Computed values

According to GGA-PBEsol, the (010) surface of Cs2PbSn2Te4 (C2/m) (4.4 Å film) has an E_vac − E_VBM of 4.52 eV.
At the mBEEF level, ordered Mg0.25Cd0.75S0.25Te0.75(11-20) (No. 156) (11.1-Å-thick slab) shows an E_vac − E_VBM of 5.73 eV.
According to HSE, MgLa2MnO6(11-20) (No. 148) (8.2-Å-thick slab) has an E_vac − E_VBM of 6.93 eV.
According to HSE, the (11-20) surface of YScCSe (P63mc) (3.6 Å film) (remark: doubtful: this k-mesh is coarse for a metal) has an E_vac − E_VBM of 4.27 eV.
At the HSE06+D3(BJ) level, a sheet of Sn2PtS5Se (No. 8) (1 monolayer) (remark: doubtful) shows an E_vac − E_VBM of 6.84 eV.
At the DFT-LDA level, the (010) surface of Li2PbGeS3Se (Cm) (18.4 Å film) shows an E_vac − E_VBM of 5.26 eV.
At the GGA-PBEsol level, LaTeO4F(010) (No. 12) (7.6-Å-thick slab) shows an E_vac − E_VBM of 7.38 eV.
According to HSEsol, α-sodium antimony disulfide(001) (14.2-Å-thick slab) has an E_vac − E_VBM of 5.13 eV.
According to r2SCAN+D3(BJ), RbNa2TaSe4(100) (No. 121) (7.5-Å-thick slab) has an E_vac − E_VBM of 6.10 eV.
According to rVV10, a sheet of SnS (tin(II) sulfide) (No. 36) (number of layers: 3) has an E_vac − E_VBM of 4.69 eV. Experimentally, SnS (Pnma) has an ionisation energy of 4.71 eV (single crystal, 300 K, XPS).
At the HSE level, AgInHfS3(110) (No. 63) (3.5-Å-thick slab) shows an E_vac − E_VBM of 4.95 eV.
At the TASK level, a sheet of ordered AuBr0.5I0.5 (No. 101) (number of layers: 4) (remark: doubtful) shows an E_vac − E_VBM of 3.05 eV.
At the r2SCAN+rVV10 level, the (0001) surface of AlP3 (R-3m) (9.1 Å film) shows an E_vac − E_VBM of 5.85 eV.
According to GGA-PBEsol, CaZrP2(11-20) (No. 160) (3.8-Å-thick slab) has an E_vac − E_VBM of 4.34 eV.
At the GGA-PBEsol level, Ag3AuS2(010) (No. 72) (19.0-Å-thick slab) shows an E_vac − E_VBM of 4.85 eV.
At the r²SCAN level, ThCrS3(100) (No. 62) (3.5-Å-thick slab) (remark: not the ground state) shows an E_vac − E_VBM of 5.56 eV.
At the HSE12 level, BeHgS2(11-20) (No. 160) (5.6-Å-thick slab) shows an E_vac − E_VBM of 6.72 eV.
At the HSE level, ordered Mg0.2Zn0.8S0.8Te0.2(11-20) (No. 160) (7.9-Å-thick slab) shows an E_vac − E_VBM of 6.04 eV.
According to optB88-vdW, Ba2TiSe4(100) (No. 139) (12.3-Å-thick slab) (remark: doubtful: the cell's symmetry or starting geometry may have kept it from a lower structure) has an E_vac − E_VBM of 4.48 eV.
According to HSE, FrGaS2(001) (No. 15) (5.4-Å-thick slab) has an E_vac − E_VBM of 5.54 eV.
According to DFT-LDA, the (010) surface of SnGeSeTe (R3m) (6.3 Å film) has an E_vac − E_VBM of 4.77 eV.
According to MS2, Ag2PbBr4(110) (No. 12) (12.7-Å-thick slab) has an E_vac − E_VBM of 6.23 eV.
At the HISS level, the (010) surface of YScIn2N4 (P21/m) (6.6 Å film) shows an E_vac − E_VBM of 4.87 eV.
According to HSE, monoclinic aluminium niobate(110) (No. 12) (7.2-Å-thick slab) has an E_vac − E_VBM of 8.23 eV.
At the mBEEF level, a (010) slab of ZnSe (zinc(II) selenide) (No. 59) (12.3-Å-thick slab) shows an E_vac − E_VBM of 6.05 eV. In experiments on ZnSe (F-43m), the ionisation energy is 6.82 eV (vacuum-cleaved surface).
At the GGA-PBEsol level, a (11-20) slab of RbNiBr3 (rubidium nickel tribromide) (No. 194) (10.9-Å-thick slab) (remark: not the ground state) shows an E_vac − E_VBM of 5.06 eV.
At the HISS level, the (001) surface of CrBr2 (P42/mnm) (5.6 Å film) shows an E_vac − E_VBM of 7.44 eV.
At the HSE level, α-vanadia(100) (No. 59) (7.1-Å-thick slab) shows an E_vac − E_VBM of 9.09 eV.
At the r²SCAN level, the (11-20) surface of Cd4ZnS5 (R3m) (8.1 Å film) shows an E_vac − E_VBM of 6.28 eV.
At the MVS level, a sheet of LiO2Cl (No. 138) (1 monolayer) shows an E_vac − E_VBM of 5.39 eV.
According to sX-LDA, a sheet of RhGaSe3 (No. 11) (1 monolayer) has an E_vac − E_VBM of 6.16 eV.
According to r²SCAN, a (10-10) film of Rb2NaRhBr6 (about 13 Å thick (on the ordered crystal's own axes), with Cs for the outermost Rb) has an E_vac − E_VBM of 5.37 eV.